| Formula | Symmetry | Case | Functional | Remark | Result |
|---|---|---|---|---|---|
| Pt2AgSn | Fm-3m | - | HSE | - | average DOS within approximately ±0.2 eV of the Fermi level 0.313 states/eV per atom; average v_F 11.80 10⁵ m/s |
| alpha-aluminum | - | - | SCAN | - | average DOS within approximately ±0.2 eV of the Fermi level 0.370 states/eV per atom; average v_F 15.26 10⁵ m/s |
| CaHgNi4 | F-43m | - | HSE | doubtful: the cells may be in different spin or electronic states, so their differences needn't come from the stated change | average DOS within approximately ±0.2 eV of the Fermi level 0.443 states/eV per atom |
| Y2IrSi | Amm2 | +2% uniaxial strain along [001], other dimensions held | AM05 | - | average DOS within approximately ±0.2 eV of the Fermi level 0.736 states/eV per atom; average v_F 2.959 10⁵ m/s |
| PdInSn | Cmmm | - | GGA-PBEsol | - | average DOS within approximately ±0.2 eV of the Fermi level 0.369 states/eV per atom; Voigt–Reuss–Hill shear modulus 29.39 GPa; E_Hill 78.54 GPa; direction-averaged ω_p 5.730 eV; directionally averaged resistivity–mean free path product 12.94 10⁻¹⁶ Ω m²; Poisson's ratio (Hill) 0.336 |
| YScAg2Ge2 | P3m1 | - | HSE12s+SOC | - | average DOS within approximately ±0.2 eV of the Fermi level 0.115 states/eV per atom |
| Pt2Si (diplatinum silicide) | I4/mmm | - | HSE12 | - | average DOS within approximately ±0.2 eV of the Fermi level 0.193 states/eV per atom; average v_F 13.31 10⁵ m/s |
| CsReCl6 | R-3 | - | GGA-PBEsol | - | average DOS within approximately ±0.2 eV of the Fermi level 0.602 states/eV per atom; spin polarization near E_F 99.98 %; Voigt–Reuss–Hill shear modulus 4.72 GPa; E_Hill 12.33 GPa; C11 17.21 GPa; C12 7.66 GPa |
| Mo2PtNi | Pmm2 | - | HSE | - | average DOS within approximately ±0.2 eV of the Fermi level 0.529 states/eV per atom; average v_F 4.754 10⁵ m/s |
| BaRhGa | P4/nmm | on the lattice of SrRhGa | GGA-PBEsol | - | average DOS within approximately ±0.2 eV of the Fermi level 0.481 states/eV per atom |
| β-MgAgSb | P4/nmm | +2.25% biaxial strain in the (100) plane | GGA-PBEsol | - | average DOS within approximately ±0.2 eV of the Fermi level 0.153 states/eV per atom; energy relative to the unstrained structure 6.592 meV per atom; half-trace of the in-plane stress tensor (compression negative) 2.212 GPa |
| Sc2RuZn2 | I4/mmm | - | TM | - | average DOS within approximately ±0.2 eV of the Fermi level 0.315 states/eV per atom |
| 1T-titanium ditelluride | - | +3% shear strain between [1-100] and [0001] | HSE06+D3(BJ) | - | average DOS within approximately ±0.2 eV of the Fermi level 0.319 states/eV per atom; average v_F 5.434 10⁵ m/s; energy relative to the unstrained structure 2.349 meV per atom; shearing stress 0.979 GPa |
| Ru4NiPdAl4 | Amm2 | -1.5% uniaxial strain along [001], other dimensions held | LDA | - | average DOS within approximately ±0.2 eV of the Fermi level 1.062 states/eV per atom |
| RhPtNiAl3 | P3m1 | -1.5% biaxial strain in the (0001) plane | HSE | - | average DOS within approximately ±0.2 eV of the Fermi level 0.387 states/eV per atom |
| TaRuFe4 | F-43m | - | AM05 | - | average DOS within approximately ±0.2 eV of the Fermi level 1.383 states/eV per atom; spin polarization near E_F -21.01 %; maximum spin magnetic moment on a single atom 1.851 μ_B |
| Ti4N3O | Cmmm | - | LDA | - | average DOS within approximately ±0.2 eV of the Fermi level 0.381 states/eV per atom |
| BeMn3Se4 | R3m | - | GGA-PBEsol | not the ground state | average DOS within approximately ±0.2 eV of the Fermi level 0.398 states/eV per atom; spin polarization near E_F -42.68 %; maximum spin magnetic moment on a single atom 4.267 μ_B |
| hcp iron | - | - | GGA-PBEsol | - | average DOS within approximately ±0.2 eV of the Fermi level 1.163 states/eV per atom; average v_F 3.717 10⁵ m/s; C12 195.1 GPa; C13 164.0 GPa; C44 193.0 GPa |
| full-Heusler LuPd2Sn | - | +0.75% shear strain between [001] and [110] | r²SCAN | - | average DOS within approximately ±0.2 eV of the Fermi level 0.410 states/eV per atom; average v_F 6.104 10⁵ m/s; direction-averaged ω_p 4.922 eV; directionally averaged resistivity–mean free path product 13.60 10⁻¹⁶ Ω m²; energy relative to the unstrained structure 0.128 meV per atom; shearing stress 0.296 GPa |
| LaYPt2 | Amm2 | - | optB86b-vdW | - | average DOS within approximately ±0.2 eV of the Fermi level 0.677 states/eV per atom; average v_F 4.785 10⁵ m/s |
| Cu5Ga | Cmmm | +2% biaxial strain in the (001) plane | r2SCAN-L | - | average DOS within approximately ±0.2 eV of the Fermi level 0.327 states/eV per atom |
| Zr2CuPdAl2 | C2/m | - | GGA-PBEsol | doubtful: two programs disagree under PBEsol | average DOS within approximately ±0.2 eV of the Fermi level 1.054 states/eV per atom; maximum spin magnetic moment on a single atom 0.274 μ_B |
| ZrPt2SSe5 | P3m1 | +2.25% uniaxial strain along [0001], other dimensions held | GFN1-xTB (tight binding) | doubtful: it relaxed to a cell whose proportions differ from the given one's by over 8% | average DOS within approximately ±0.2 eV of the Fermi level 0.725 states/eV per atom; energy relative to the unstrained structure 2.323 meV per atom; uniaxial stress σ (positive in tension) 1.705 GPa |
| Sr2Cr2OSe2F2 | I4/mmm | at 12 GPa | GGA-PBEsol | - | average DOS within approximately ±0.2 eV of the Fermi level 0.478 states/eV per atom; spin polarization near E_F 7.89 %; maximum spin magnetic moment on a single atom 1.367 μ_B |
| Au2GeSe2Te | Imm2 | - | r²SCAN | - | average DOS within approximately ±0.2 eV of the Fermi level 0.156 states/eV per atom |
| ScPd2 | Fddd | - | HSE | - | average DOS within approximately ±0.2 eV of the Fermi level 0.361 states/eV per atom |
| TaWAu8 | Cmmm | - | vdW-DF-cx | - | average DOS within approximately ±0.2 eV of the Fermi level 0.444 states/eV per atom |
| TiWVC3 | P3m1 | - | TPSS | - | average DOS within approximately ±0.2 eV of the Fermi level 0.479 states/eV per atom |
| CGeSi | C2/m | - | r²SCAN | - | average DOS within approximately ±0.2 eV of the Fermi level 0.051 states/eV per atom |
| W | Pm-3n | +1% uniaxial strain along [110], other dimensions held | HSE | - | average DOS within approximately ±0.2 eV of the Fermi level 0.261 states/eV per atom; energy relative to the unstrained structure 2.441 meV per atom; uniaxial stress σ (positive in tension) 4.916 GPa |
| MoNi4 | I4/m | - | HSE | - | average DOS within approximately ±0.2 eV of the Fermi level 0.619 states/eV per atom |